Simulation summary

compound & space group & case & functional & index of refraction n for 589 nm light & Δn at 589 nm & experiment \\
\hline
hexagonal CsLiSO4 (cesium lithium sulfate) & P63 & gap: HSE06, wavelength: 589, thickness: 500 & r²SCAN with independent particles and HSE06's gap, at 589 nm & 1.56 & 0.003 & - \\
Cs3Rb3Au2(N3)4 & C2/m & gap: HSE06, wavelength: 589, thickness: 500 & r²SCAN+rVV10 with independent particles and HSE06's gap, at 589 nm & 2.37 & 0.550 & - \\
rhombohedral BaPdF6 (barium hexafluoropalladate) & R-3m & gap: HSE06, wavelength: 589, thickness: 500 & r²SCAN+rVV10 with independent particles and HSE06's gap, at 589 nm & 1.76 & 0.060 & - \\
rhombohedral LiYP2Se6 & R3 & gap: HSE06, wavelength: 589, thickness: 500 & r²SCAN+D4 with independent particles and HSE06's gap, at 589 nm & 2.69 & 0.354 & - \\
alpha-lanthanum metaborate & - & gap: HSE06, wavelength: 589, thickness: 500 & r²SCAN with independent particles and HSE06's gap, at 589 nm & 1.72 & 0.073 & refractive index 1.662 (monoclinic, single crystal, at 589 nm, least principal value) \\
LaAl2(BO3)3 & P321 & gap: HSE06, wavelength: 589, thickness: 500 & r²SCAN with independent particles and HSE06's gap, at 589 nm & 1.74 & 0.040 & - \\
monoclinic Bi3SbI2Br2 & Cm & gap: HSE06, wavelength: 589, thickness: 500 & r²SCAN+rVV10 with independent particles and HSE06's gap, at 589 nm & 3.82 & 0.957 & - \\
trigonal NaMgFeF6 & P-31c & gap: HSE06, wavelength: 589, thickness: 500 & r²SCAN+U with independent particles and HSE06's gap, at 589 nm & 1.48 & 0.012 & - \\
GeSiP2 & R3m & gap: HSE06, wavelength: 589, thickness: 500 & r²SCAN with independent particles and HSE06's gap, at 589 nm & 3.26 & 0.296 & - \\
cubic ThFe4P12 & Im-3 & gap: HSE06, wavelength: 589, thickness: 500 & r²SCAN with independent particles and HSE06's gap, at 589 nm & 5.38 & 0.000 & - \\
monoclinic KNaAg2(CO3)2 & Cm & gap: HSE06, wavelength: 589, thickness: 500 & r²SCAN with independent particles and HSE06's gap, at 589 nm & 1.88 & 0.324 & - \\
trigonal PoSeS & P3m1 & gap: HSE06, wavelength: 589, thickness: 500 & r²SCAN+rVV10 with independent particles and HSE06's gap, at 589 nm & 5.44 & 1.313 & - \\